Simulation summary

Al$_{2}$Au$_{10}$Ca (Fmmm, orthorhombic)
functional: r²SCAN
L*: 88
a* (CIELAB colour): -3
b*: 7
colour coordinate C* (CIELAB): 8

YPdAl4 (Cmcm)
functional: r²SCAN
principal EFG component V$_{zz}$ at the Y site: 5.13 ×10²¹ V/m²
electric field gradient asymmetry η at the yttrium nucleus: 0.08
principal EFG component V$_{zz}$ at the Pd site: 3.58 ×10²¹ V/m²
electric field gradient asymmetry η at the palladium nucleus: 0.50
Pd quadrupolar coupling constant C$_{Q}$ (absolute value): 57.1 MHz
highest ν$_{NQR}$(Pd): 16.4 MHz

Al$_{2}$RuNi (P4/mmm, tetragonal), 99Ru Mössbauer spectrum
functional: r²SCAN
Ru IS vs. Ru metal: -0.39 mm/s
Ru Mössbauer quadrupole coupling constant e²qQ: 0.25 mm/s
principal EFG component V$_{zz}$ at the Ru site: 3.25 ×10²¹ V/m²
electric field gradient asymmetry η at the ruthenium nucleus: 0.00

Zn$_{2}$Mg$_{3}$Sc$_{3}$ (R3m, rhombohedral)
functional: r²SCAN
D(E$_{F}$): 0.65 per eV per atom

Pd$_{7}$Ni$_{5}$ (C2/m, monoclinic)
functional: r²SCAN
volume: 13.4 A^3/atom

InCu$_{4}$Ho (F$\bar{4}$3m, cubic)
functional: r²SCAN
ε$_{2}$^inter(0.5 eV): 0.04
ε$_{2}$^inter(0.75 eV): 4.0
ε$_{2}$^inter(1 eV): 31
ε$_{2}$^inter(1.25 eV): 51
ε$_{2}$^inter(1.5 eV): 95
ε$_{2}$^inter(2 eV): 36

SnCuLaS$_{3}$ (P2$_{1}$/m, monoclinic)
functional: r²SCAN shifted to the HSE06 gap
refractive index along the a axis at 589 nm: 3.08
refractive index for 589 nm light polarised parallel to the b-axis: 3.39
RI (λ = 589 nm, ⊥ ab plane): 3.62

CsC2AsH6Se2 (C2/c)
functional: r²SCAN
nearest-neighbour C–H distance: 1.09 Å
nearest-neighbour C–As distance: 1.94 Å
nearest-neighbour As–Se distance: 2.28 Å
nearest-neighbour Cs–Se distance: 3.76 Å